Computed values

Crystal; System; Method; Remark; ¹⁷O C_Q [MHz]
amorphous In-Ga-Zn oxide (In:Ga:Zn = 1:4:1); O atom (bonded to 2 In and 1 Ga at 1.81 to 2.23 Å), defect-free, quenched sample 3; r²SCAN with semicore states; "such values missed their lab check; a learned potential made the glass"; 5.42